Calculated properties

With r2SCAN on r2SCAN+rVV10 geometries, we obtain for free-standing wz-GaN(0001) (bulk space group P6_3mc, thickness of 7 cation layers) (2×2 cell, 3 OH⁻ on the positive face and 3 H⁺ on the negative face, 1 In substituting Ga per 35 Å² cell, dopants in the outermost cation layer of the positive face) (remark: the same calculation in r2SCAN+rVV10 missed its lab check) an E(In at site) − E(In at mid-film), negative if favorable of -1.355 eV per In.